Calculated properties

Cs2Al2P2S in C2/m, (010) surface, 4.0 Å film by hybrid DFT (HSE06) -> electron affinity χ 1.40 eV
Ta2W2MoS10 in Cm, sheet, 1 layer by r2SCAN+D3(BJ) -> electron affinity χ 5.66 eV
TlCdInBr6, (11-20) film, about 10 Å thick, with I for the outermost Br by DFT (LDA) -> electron affinity χ 4.25 eV
(100)-oriented Ba$_{4}$Bi$_{2}$S surface in C2/m, #12, 12.3 Å slab by hybrid DFT (HSE06) -> electron affinity χ 1.89 eV
(001)-oriented ordered PbS$_{0.2}$Se$_{0.8}$ surface in I4/m, #87, 12.1 Å slab by DFT (PBEsol) -> electron affinity χ 3.52 eV
(001)-oriented SrHN surface in Cmcm, #63, 8.1 Å slab by DFT (r2SCAN) -> electron affinity χ 1.16 eV
(11-20)-oriented corundum-type indium oxide surface, 5.5 Å slab by PBEsol+D3 -> electron affinity χ 5.41 eV; vs experiment: In2O3 (Ia-3): electron affinity 4.5 eV
(11-20)-oriented CsRhSe$_{2}$ surface in P-3m1, #164, 9.7 Å slab by DFT (PBEsol) -> electron affinity χ 2.84 eV
(001)-oriented Ca$_{2}$BN$_{2}$F surface in Pnma, #62, 9.9 Å slab by r2SCAN+D4 -> electron affinity χ 1.52 eV
(11-20)-oriented ordered In$_{0.6}$Al$_{0.4}$P$_{0.8}$Sb$_{0.2}$ surface in R3m, #160, 8.3 Å slab by DFT (LDA) -> electron affinity χ 4.26 eV
ZrSeTe, freestanding sheet by r2SCAN+D3(BJ)-ATM -> electron affinity χ 4.87 eV
(010)-oriented ZnGaNO surface in Pmc2$_{1}$, #26, 11.2 Å slab by DFT (LDA) -> electron affinity χ 5.01 eV